When the band of the bend of CH bonded to two C and Ru (the 2nd highest in wavenumber of 5 such; one mode per cell) at the reacting site before the step O-Ru(C5H5)* + H2O → O-Ru(OH)* + CpH (earlier: RuCp2 binds at O-H and loses Cp as CpH) on (101) surface of α-cristobalite SiO₂ with 4.9 Q³ silanols/nm² (computational cell 1.6 nm² in area) is calculated with rev-vdW-DF2 (remark: not checked against measurements), the IIR per cell (E ⊥ surface) is 0.0 km/mol.